Simulation summary

CaMoO₃ (space group I4/mcm, No. 140) | vdW-DF2 | formation energy from the elements -2.7 eV atom⁻¹; vs observed: CaMoO3 (Pnma): formation enthalpy -1238 kJ/mol
Mn3Se4 (space group Fd-3m) | LDA (remark: doubtful: it includes the strain energy of another functional's geometry) | formation energy from the elements -0.2 eV atom⁻¹
RhMn (space group Pm-3m) | PBEsol (remark: not the ground state; doubtful: the cell's symmetry or starting geometry may have kept it from a lower structure) | formation energy from the elements -0.1 eV atom⁻¹
K₂MnFCl₄ (space group P4/mmm, No. 123) | PBEsol | formation energy from the elements -1.8 eV atom⁻¹
ordered YAl₁.₅In₀.₅N₃ (space group P1, No. 1) | WC (remark: doubtful: it includes the strain energy of another functional's geometry) | formation energy from the elements -1.2 eV atom⁻¹
V₃IrRh (space group Cmmm, No. 65) | PBEsol | formation energy from the elements -0.3 eV atom⁻¹
Mo₄ReS₉Te (space group Cm, No. 8) | HSE06+D3(BJ) (remark: doubtful: it includes the strain energy of another functional's geometry) | formation energy from the elements -0.8 eV atom⁻¹
RuAuF₆ (space group P3̄1c, No. 163) | SevenNet-0 (machine-learned potential) | formation energy from the elements -1.4 eV atom⁻¹
Hf₇AlC₂N₂ (space group Pmm2, No. 25) | HSE06 (remark: doubtful: it includes the strain energy of another functional's geometry) | formation energy from the elements -0.9 eV atom⁻¹
Ti₆Si₂BC (space group C2/m, No. 12) | TM (remark: doubtful: it includes the strain energy of another functional's geometry) | formation energy from the elements -0.8 eV atom⁻¹
Ti₂Cr₂C₃ (space group R3m, No. 160) | PBEsol | formation energy from the elements -0.4 eV atom⁻¹
Na₂AlBSe₄ (space group I4̄, No. 82) | PBEsol | formation energy from the elements -0.7 eV atom⁻¹